Calculated properties

According to RPBE, the fcc Cu(111) junction with an N areal density of 7.5 × 10¹⁸ m⁻² between the two Cu leads (from the lower lead upward, close-packed rows aligned, the leads mutually twinned) (remark: the same calculation in r2SCAN missed its lab check; an idealized interface; the parted faces rebuild; a lower structure may exist) has a W_sep (weakest cleavage plane) of 1.54 J/m^2.